First-principles data

| compound | symmetry | system | method | remark | result |
|---|---|---|---|---|---|
| tetragonal InCu₄Sr₂Ge₃ | P-4m2 | neutral copper vacancy (site 1 of 3), 30 atoms/cell | AM05 | - | near-Fermi-level density of states (DOS, window half-width ≈ 0.4 eV) 0.463 states/eV per atom |
| rhombohedral HfLi₂TeO₆ | R3 | neutral hafnium vacancy, 70-atom supercell, referenced to the pure elements | SCAN+rVV10 | doubtful: it includes the strain energy of another functional's geometry | defect formation energy 18.0 eV |